Calculated properties

Crystal, Case, Method, Remark, Gibbs free energy at 25 °C of the upper point relative to the lower point (points taken from the ωB97M-V barrier) [kJ mol⁻¹]
"SiH(SiH3)2-H + H2O (aqueous Si–H cleavage, H3PO4-assisted, Si cluster model)", "direct reaction in 1 M etchant without forming an adduct, 3 extra explicit solvent waters", B3LYP-D4/C-PCM, this method missed its lab check, 134.6
"aqueous etch step in which H2O, aided by ethylenediamine (en), breaks the Si-O bond of the SiO2 model cluster SiF3-OSi(OH)3", "microsolvated by 3 extra waters, 1 mol/L etchant, associative route", B3LYP-D4/C-PCM, this method missed its lab check, 52.6
Ge–O bond cleavage in Ge(OH)2F-OSiH3 (a cluster model of SiGe oxide) by H3PO4 in aqueous solution, "microsolvated by 3 extra waters, 1 mol/L etchant, associative route", B3LYP-D4/C-PCM, this method missed its lab check, 34.0
combined attack of HF(aq) and H3O⁺(aq) that cleaves the Si–N bond in silicon nitride modeled as the cluster SiF3-N(SiH3)2, "with 3 extra water molecules treated explicitly, 1 mol L⁻¹ preassembled etchant, via an associative pathway", B3LYP-D4/C-PCM, this method missed its lab check; ωB97M-V's Si-N barriers are far below those from measured etch rates, 50.6
the aqueous cleavage of the B-N bond of B(OH)2-NHB(NH2)2 (a cluster model of boron nitride) by HF, "3 further explicit waters, etchant at 1 mol/L, associative path", B3LYP-D4/C-PCM, this method missed its lab check, 54.8
the aqueous cleavage of the Si-Si bond of SiF3-SiH3 (a cluster model of silicon) by HF, "3 further explicit waters, etchant at 1 mol/L, associative path", B3LYP-D4/C-PCM, this method missed its lab check; a lower path may exist, 130.5
the aqueous cleavage of the Si-N bond of Si(SiH3)(NH2)2-NHSiH3 (a cluster model of silicon-rich nitride) by HF with H3O⁺, "3 further explicit waters, etchant at 1 mol/L, its parts already together, associative path", B3LYP-D4/C-PCM, "this method missed its lab check; probably overstates the barrier, as another protonated group would leave first; ωB97M-V's Si-N barriers are far below those from measured etch rates", 46.6
aqueous-phase attack of the H2F3⁻ ion that cleaves the Si–N bond of Si(NHSiH3)3-NH2 (a cluster representing silicon nitride), "microsolvated by 3 extra waters, 1 mol/L etchant, associative route", B3LYP-D4/C-PCM, this method missed its lab check; ωB97M-V's Si-N barriers are far below those from measured etch rates, 23.4
the aqueous cleavage of the Si-Si bond of Si(OH)3-SiH3 (a cluster model of silicon) by OH⁻, "3 further explicit waters, etchant at 1 mol/L, associative path", B3LYP-D4/C-PCM, this method missed its lab check, 63.4
aqueous cleavage of the Si-N bond of Si(NH2)3-NH2 (a cluster model of silicon nitride) by acetic acid, "microsolvated by 3 extra waters, 1 mol/L etchant, associative route", B3LYP-D4/C-PCM, this method missed its lab check; ωB97M-V's Si-N barriers are far below those from measured etch rates, 24.9
aqueous oxidation of the Si-H bond of SiH(SiH3)2-H (a cluster model of silicon) by H2O2 with HCl, "+3 explicit H2O, [preassociated etchant] = 1 M, one-step oxidation", B3LYP-D4/C-PCM, this method missed its lab check, 115.6
combined attack of HF(aq) and H3O⁺(aq) that cleaves the Si–N bond in silicon nitride modeled as the cluster Si(NH2)2(OH)-NHSiH3, "with 3 extra water molecules treated explicitly, 1 mol L⁻¹ preassembled etchant, via an associative pathway", B3LYP-D4/C-PCM, "this method missed its lab check; probably overstates the barrier, as another protonated group would leave first; ωB97M-V's Si-N barriers are far below those from measured etch rates", 38.5
the aqueous cleavage of the Hf-O bond of Hf(OH)3-OAl(OH)2(H2O) (a cluster model of doped or mixed HfO2) by H3PO4, "3 further explicit waters, etchant at 1 mol/L, a path on which the metal first binds the new group", B3LYP-D4/C-PCM, "this method missed its lab check; the metal has fewer neighbors than in many solids, so may react far more easily than its film; the metal may hold too few waters; ωB97M-V's barriers on metals are below measured ones; forms with a further bridge, which can be much lower, were left out", 51.8
the aqueous cleavage of the Si-O bond of SiH2(OSiH3)-OSiH3 (a cluster model of hydrogen silsesquioxane) by acid hydrolysis with H3O⁺, "3 further explicit waters, etchant at 1 mol/L, associative path", B3LYP-D4/C-PCM, "this method missed its lab check; probably too high, as the hydronium must stay beside the bond", 88.9
aqueous In–N oxidation reaction between Br2 and the In(OH)2(H2O)–NH2 molecular cluster model of InN, "with 3 extra water molecules treated explicitly, 1 mol L⁻¹ etchant, oxidation via a multistep mechanism", B3LYP-D4/C-PCM, "this method missed its lab check; rough, as its top isn't a saddle; the metal has fewer neighbors than in many solids, so may react far more easily than its film; the metal may hold too few waters; ωB97M-V's barriers on metals are below measured ones", 69.5
aqueous cleavage of the Ge-O bond of Ge(GeH3)3-OH (a cluster model of germanium) by HF2⁻, "microsolvated by 3 extra waters, 1 mol/L etchant, associative route", B3LYP-D4/C-PCM, this method missed its lab check, 56.3